First-principles data

Task: estimate the DFT (r2SCAN) result for KRb2SnPbCl8 in No. 2.
Answer: mixing enthalpy with respect to P-1 KRb2Pb2Cl8 and P-1 KRb2Sn2Cl8 -37.28 meV per atom